Simulation summary

N occupying the oxygen site in underdense a-InGaZnO4 (ρ = 4.75 g cm⁻³), on a threefold-coordinated O site with Ga (1.86, 1.89 Å) and In (2.23 Å) neighbors in the pristine host | DFT (r2SCAN) (remark: a learned potential made the glass; not checked against measurements, and a related check on crystals missed; a single hole may be bound too weakly; one site in one model; includes a lasting rearrangement of the glass) | E_CBM - E(1+/0): 0.65 eV | E(1+/0) - E_VBM: 0.93 eV